Simulation summary

MnGeOS (P4/nmm) | r2SCAN meta-GGA | formation enthalpy: -0.9 eV atom⁻¹
ScNbPd14 (P4/mmm) | r2SCAN meta-GGA | formation enthalpy: -0.4 eV atom⁻¹